Computed values

formula  system  functional  remark  transition level above valence band of amorphous Al2O3 (+1/0) [eV]  transition level below conduction band of amorphous Al2O3 (+1/0) [eV]  transition level above valence band of amorphous SiO2 (+1/0) [eV]  transition level below conduction band of amorphous SiO2 (+1/0) [eV]
interstitial H near the interface of amorphous Al2O3 on amorphous SiO2  4.9 Å into the amorphous Al2O3 from interface 2, bonded to 1 O at charge +1, bonded to 2 Al at charge -1  HSE06  one site in one model; a metastable level; the H stays a proton, with its electrons on the stack's own atoms; this method missed its lab check  5.33  0.11  5.82  1.66